We ran r²SCAN+D3(BJ) on a neutral Zr-on-Ti antisite defect (site 1 of 2) in ordered Zr0.4Ti0.6N in R-3m (vs. pure elements, 40 atoms/cell) (remark: doubtful: it includes the strain energy of another functional's geometry) and found that its defect formation enthalpy ΔHf is 0.06 eV.